First-principles data

With DFT (PBEsol), we obtain for hcp Y a density of electronic states g(E) within roughly 0.2 eV on either side of the Fermi level of 1.943 states/eV per atom and a mean magnitude of the group velocity on the Fermi surface of 2.783 10⁵ m/s. Calculations on KLaO6Zr2 (Amm2, orthorhombic) with SevenNet-0+D3(BJ) (machine-learned potential) yield a cell volume per atom of 14.5 Å³ per atom.